First-principles data

[HSE06-D3(BJ) on r2SCAN+rVV10 geometries] one CH4 molecule on free-standing monolayer h-BN with a four-atom hole (one N and its three neighbours) whose 6 rim atoms are replaced by O (remark: r2SCAN+rVV10 missed its lab check on the few such cases measured; partly strain, at r2SCAN+rVV10's lattice constant): energy relative to the free gas (at the transition state for passing through) = 1.98 eV, barrier to pass through the sheet from its physisorption well = 2.13 eV
[RPBE-D3(0) on r2SCAN+rVV10 geometries] one HF molecule on free-standing graphene with a six-atom hole (one ring) whose 6 rim atoms are replaced by O (remark: r2SCAN+rVV10 missed its lab check on the few such cases measured; partly strain, at r2SCAN+rVV10's lattice constant; only a gas that has settled in a well meets a barrier): energy relative to the free gas (at the transition state for passing through) = -0.018 eV
[RPBE-D3(0) on r2SCAN+rVV10 geometries] one He atom on free-standing monolayer h-BN with a triangular nine-atom hole (six B and three N) whose 9 rim atoms each carry one H (remark: r2SCAN+rVV10 missed its lab check on the few such cases measured; partly strain, at r2SCAN+rVV10's lattice constant; only a gas that has settled in a well meets a barrier): energy relative to the free gas (at the transition state for passing through) = -0.040 eV
[rev-vdW-DF2 on r2SCAN+rVV10 geometries] one Ne atom on free-standing graphene with a 21.8° tilt boundary of pentagons and heptagons (remark: r2SCAN+rVV10 missed its lab check on the few such cases measured; partly strain, at r2SCAN+rVV10's lattice constant): energy relative to the free gas (at the transition state for passing through) = 12.53 eV, barrier to pass through the sheet from its physisorption well = 12.57 eV